Computed values

MACE-MPA-0 (machine-learned potential) predicts that hexagonal Mo₅Si₃ (uniaxial strain ∥ [0001]: -2%) has a strain energy per atom of 6.211 meV/atom and a uniaxial stress (tension positive) of -7.127 GPa.
PBE0@PBE gives RbKHgO₂ in I4mm, tetragonal (uniaxial strain ∥ [001]: -1.2%) a calculated E_g of 4.33 eV.